With MACE-MPA-0+D3(BJ) (machine-learned potential), we obtain for a two-dimensional crystal of MoSe2 (molybdenum diselenide) (space group P21/m, no. 11) (3-layer stack) a cleaving energy of 0.51 J/m2.
With PBEsol, we obtain for Rb2AgInCl6 double perovskite (space group Fm-3m) a mean atomic volume of 27.3 Å^3/atom.